Ca4Mn5CuNi2As8 in No. 42 was studied in PET-OMat-S (machine-learned potential), where its polycrystalline transverse sound velocity equals 1.734 km s⁻¹ and its Debye temperature from elastic wave velocities equals 223.3 K.